Calculated properties

At the PET-OMAD-S (machine-learned potential) level, LiLuTe2 (R-3m, rhombohedral) shows a shear modulus (Hill average) of 18.06 GPa, a Young's modulus (Hill average) of 45.95 GPa, an elastic constant C11 of 55.41 GPa, an elastic constant C12 of 21.00 GPa, an elastic constant C13 of 22.71 GPa and an elastic constant C33 of 58.80 GPa. At the DFT-PBEsol level, CoNa2O4Sr (I-4, tetragonal) shows a shear modulus (Hill average) of 34.68 GPa, a Young's modulus (Hill average) of 90.03 GPa, an elastic constant C11 of 183.1 GPa, an elastic constant C12 of 49.43 GPa, an elastic constant C13 of 39.54 GPa and an elastic constant C33 of 88.98 GPa. According to PET-OMat-S (machine-learned potential), Si10TiW4 (I4/mmm, tetragonal) has a shear modulus (Hill average) of 144.1 GPa, a Young's modulus (Hill average) of 346.6 GPa, an elastic constant C11 of 320.8 GPa, an elastic constant C12 of 155.4 GPa, an elastic constant C13 of 94.24 GPa and an elastic constant C33 of 418.1 GPa. According to PET-MAD-S 1.6 (machine-learned potential), PdTa2 (P4/nmm, tetragonal) has a shear modulus (Hill average) of 50.22 GPa, a Young's modulus (Hill average) of 136.8 GPa, an elastic constant C11 of 196.5 GPa, an elastic constant C12 of 171.0 GPa, an elastic constant C13 of 134.1 GPa and an elastic constant C33 of 218.8 GPa. According to PET-OMat-S+D3(BJ) (machine-learned potential), P8SSe11 (P1, triclinic) (remark: doubtful: it relaxed to a cell whose proportions differ from the given one's by over 8%) has a shear modulus (Hill average) of 14.99 GPa, a Young's modulus (Hill average) of 35.48 GPa, a highest zone-centre vibration of the computed cell of 443.6 cm⁻¹, an energy of mixing from P2S3 and P2Se3 in the P21/c structure of -1.535 meV/atom and a Poisson's ratio (Hill average) of 0.183. At the MACE-MPA-0 (machine-learned potential) level, Al3Nb2Pd (P63/mmc, hexagonal) shows a shear modulus (Hill average) of 82.75 GPa, a Young's modulus (Hill average) of 211.8 GPa, an elastic constant C11 of 281.0 GPa, an elastic constant C12 of 93.40 GPa, an elastic constant C13 of 105.3 GPa and an elastic constant C33 of 273.6 GPa. According to PBE0, Ge2Ni2TiZr (P-4m2, tetragonal) has a shear modulus (Hill average) of 93.27 GPa, a Young's modulus (Hill average) of 233.9 GPa, an energy of mixing from TiNiGe and ZrNiGe in the F-43m structure of 22.24 meV/atom, a Poisson's ratio (Hill average) of 0.254, a longitudinal speed of sound in a polycrystal of 6.311 km/s and a transverse speed of sound in a polycrystal of 3.625 km/s. At the PET-OMat-S (machine-learned potential) level, Au2Pt3 (R-3m, rhombohedral) shows a shear modulus (Hill average) of 37.53 GPa, a Young's modulus (Hill average) of 105.7 GPa, an elastic constant C11 of 274.8 GPa, an elastic constant C12 of 164.3 GPa, an elastic constant C13 of 150.9 GPa and an elastic constant C33 of 260.8 GPa.